compound  symmetry  functional  result
orthorhombic vanadium trioxide (V₂O₃)  Pbca, No. 61  r²SCAN+U  nearest neighbours (V–O) 1.95 Å
rhombohedral Ca₂SrSbO₆  R3̄, No. 148  r2SCAN  nearest neighbours (Sb–O) 1.99 Å; nearest neighbours (Ca–O) 2.31 Å; nearest neighbours (Sr–O) 2.48 Å